| compound | space group | system | experimental value | theory | result |
|---|---|---|---|---|---|
| ZnThBr6 | C2/m | - | - | r²SCAN+D3(BJ) | density 5.062 g/cm³; mean distance to the nearest neighbour 2.651 Å; lattice constant a 6.780 Å; lattice constant b 11.73 Å; lattice constant c 6.766 Å; β of the conventional cell 108.7 ° |
| In2Ga3AlNP5 | Cm | - | - | DFT-r2SCAN | density 4.336 g/cm³; mean distance to the nearest neighbour 2.256 Å; lattice constant a 19.93 Å; lattice constant b 3.861 Å; lattice constant c 6.683 Å; β of the conventional cell 109.0 ° |
| monoclinic TaAl | #11 | - | - | DFT-r2SCAN | density 10.42 g/cm³; mean distance to the nearest neighbour 2.698 Å; lattice constant a 2.889 Å; lattice constant b 4.489 Å; lattice constant c 5.161 Å; β of the conventional cell 98.11 ° |
| hexagonal CuAg | #191 | - | CuAg (amorphous): density = 9.75 g/cm³ (metallic glass) | DFT-r2SCAN | density 8.623 g/cm³; mean distance to the nearest neighbour 2.583 Å; lattice constant a 5.104 Å; lattice constant c 4.390 Å; mean distance from the Ag site to its first shell of neighbours 2.696 Å |
| monoclinic ScSb3Se4S2 | #6 | - | - | r²SCAN+D3(BJ) | density 5.069 g/cm³; mean distance to the nearest neighbour 2.622 Å; lattice constant a 7.010 Å; lattice constant b 3.896 Å; lattice constant c 9.791 Å; β of the conventional cell 104.5 ° |
| Ti2C | R-3m | - | - | DFT-r2SCAN | density 4.521 g/cm³; mean distance to the nearest neighbour 2.109 Å; lattice constant a 3.078 Å; lattice constant c 14.47 Å; shortest distance from Ti to another atom 2.109 Å |
| orthorhombic Al3GaP3As | #25 | - | - | DFT-r2SCAN | density 3.142 g/cm³; mean distance to the nearest neighbour 2.379 Å; lattice constant a 3.905 Å; lattice constant b 7.811 Å; lattice constant c 5.519 Å; mean distance from the Ga site to its 4 nearest neighbours 2.378 Å |
| Ga2AlP2Bi | Imm2 | - | - | DFT-PBEsol | density 5.162 g/cm³; mean distance to the nearest neighbour 2.417 Å; lattice constant a 4.038 Å; lattice constant b 12.14 Å; lattice constant c 5.739 Å; mean distance from the Bi site to its 4 nearest neighbours 2.686 Å |
| triclinic AgInGeTe3S | #1 | - | - | DFT-PBEsol | density 5.538 g/cm³; mean distance to the nearest neighbour 2.479 Å; lattice constant a 6.129 Å; lattice constant b 6.216 Å; lattice constant c 6.991 Å; mean distance from S to its 3 nearest neighbours 2.423 Å |
| trigonal CsCaLaCl6 | #149 | - | - | DFT-r2SCAN | density 2.518 g/cm³; mean distance to the nearest neighbour 2.836 Å; lattice constant a 7.318 Å; lattice constant c 7.461 Å; mean distance from the Cl site to its 2 nearest neighbours 2.772 Å |
| rhombohedral CrPdFe3Ni | #160 | - | - | DFT-r2SCAN | density 8.098 g/cm³; mean distance to the nearest neighbour 2.512 Å; lattice constant a 4.844 Å; lattice constant c 11.65 Å; mean distance from Ni to its 6 nearest neighbours 2.392 Å; mean distance from Fe to its 6 nearest neighbours 2.412 Å |
| ZB indium(III) phosphide | - | (110) in-plane biaxial strain of -0.75% | unstrained InP (F-43m): density = 4.787 g/cm³ (300 K) | DFT-r2SCAN | density 4.750 g/cm³; mean distance to the nearest neighbour 2.545 Å; shortest distance from P to its first shell of neighbours 2.545 Å; longest distance from P to its first shell of neighbours 2.552 Å; strain normal to the (110) plane 0.519 % |
| hexagonal NbAuAl | #187 | - | - | DFT-r2SCAN | density 10.40 g/cm³; mean distance to the nearest neighbour 2.672 Å; lattice constant a 4.386 Å; lattice constant c 3.037 Å; mean distance from the Nb site to its 14 nearest neighbours 2.965 Å |
| rhombohedral KGeBi | #160 | - | - | DFT-r2SCAN | density 5.198 g/cm³; mean distance to the nearest neighbour 3.026 Å; lattice constant a 4.263 Å; lattice constant c 19.53 Å; mean distance from the Bi site to its 3 nearest neighbours 2.820 Å |
| orthorhombic GaVO4 (gallium vanadate) | #63 | - | - | DFT-r2SCAN | density 4.434 g/cm³; mean distance to the nearest neighbour 1.752 Å; lattice constant a 5.586 Å; lattice constant b 8.202 Å; lattice constant c 6.036 Å; mean distance from the Ga site to its 6 nearest neighbours 1.989 Å |
| hexagonal LaIrSb | #194 | - | - | DFT-r2SCAN | density 9.982 g/cm³; mean distance to the nearest neighbour 2.859 Å; lattice constant a 4.511 Å; lattice constant c 8.552 Å; mean distance from the Ir site to its 3 nearest neighbours 2.604 Å |